Calculated properties

PBE gives Bi substituting for Si (site 1 of 2) in ZrSi5N8 [I-4] (1 in 10) a lattice constant c of 6.787 Å, a mean distance from the doped site to its 4 nearest neighbours of 2.232 Å and a change in volume per atom of 4.440 %. PBEsol predicts that orthorhombic YRe2SiB [Cmcm] has a density of states within about 0.4 eV of the Fermi level of 0.512 states/eV per atom. PW91 predicts that Ga substituting for Zn (GaZn) (site 2 of 3) in trigonal CdZn3O4 [P3m1] (1-in-12 replacement) (remark: doubtful: it includes the strain energy of another functional's geometry) has a substitution energy of -0.64 eV. optB86b-vdW predicts that orthorhombic WMoP2I2 [Pmc21] has a density of states within about 0.4 eV of the Fermi level of 0.605 states/eV per atom. r2SCAN gives Pd (palladium) a lattice constant a of 3.908 Å. In experiments on it, a = 3.89 Å (synthetic). PBE gives a neutral Ge vacancy (VGe) in zinc-blende SiGe (supercell of 32 atoms, under silicon-rich conditions) (remark: doubtful: it includes the strain energy of another functional's geometry) a defect formation energy of 3.49 eV. PBEsol gives C substituting for N (CN) in TiN (titanium mononitride) (1-in-16 replacement) a substitution energy of 1.79 eV. PBEsol gives hexagonal LiZn3 (0001) [P63/mmc] (6.6 Å slab) a work function of 4.24 eV. LDA predicts that a neutral N vacancy (VN) (next to 3 Al and 3 Y) in trigonal YInAlN3 [P3m1] (24-atom cell, chemical potentials of the pure elements) (remark: doubtful: it includes the strain energy of another functional's geometry) has a defect formation energy of 4.16 eV. PBE predicts that Ti substituting for Hf (TiHf) (next to 3 C and 3 N) in trigonal Hf2ZrCN2 [P3m1] (1-in-8 replacement) has a density of states within about 0.4 eV of the Fermi level of 0.298 states/eV per atom. PBEsol gives hexagonal TaWN2 [P-6m2] a density of states within about 0.2 eV of the Fermi level of 0.413 states/eV per atom and a mean Fermi velocity of 5.642 10⁵ m/s. LAK gives a neutral P-on-B antisite (PB) in zinc-blende boron monophosphide [F-43m] (32-site supercell) a calculated widest gap near the Fermi level of 1.036 eV and a calculated gap between filled and empty levels of 0.000 eV. When undoped BP (zinc blende, F-43m) is measured, the band gap is 2.0 eV.